DFT results

crystal  case  theory  remark  quadrupole coupling C_Q of ¹¹⁵In [MHz]
amorphous InGaZnO4  In atom (bonded to 5 O at 2.08 to 2.21 Å), defect-free, quenched sample 7  LAK on r2SCAN geometries  such values missed their lab check, which had only other elements; a learned potential made the glass  285